Crystal & Case & Theory & Remark & Result \\
\hline
Al(CH3CH(CH2)CH3)2(dmap) adsorbed on Al-terminated θ-CuAl2(001) & dmap: 1-dimethylamino-2-propoxide & rev-vdW-DF2 & - & shortest Al_ads–Al_surf distance 2.68 Å; smallest bond length between O of the adsorbate and Al of the surface 1.87 Å; smallest bond length between N of the adsorbate and Al of the surface 2.24 Å; maximum Al-C bond length within the adsorbate 2.02 Å; maximum C–C bond distance in the adsorbate 1.54 Å; intra-adsorbate Al–O bond length 1.92 Å \\
Al(CH3)Br2 adsorbed on Al/Sc-terminated Al3Sc(111) & - & rev-vdW-DF2 & some starts fell apart, so it may be short-lived & shortest Al_ads–Al_surf distance 2.65 Å; smallest bond length between Al of the adsorbate and Sc of the surface 3.15 Å; smallest bond length between Br of the adsorbate and Sc of the surface 2.79 Å; smallest bond length between Br of the adsorbate and Al of the surface 2.99 Å; maximum Al-Br bond length within the adsorbate 2.61 Å; intra-adsorbate Al–C bond length 1.96 Å \\